DFT results

[dielectric-dependent PBE0] amorphous TiZrO4 on Si (remark: a learned potential made the glass; this method failed its lab check): calculated E_g,ins = 5.036 eV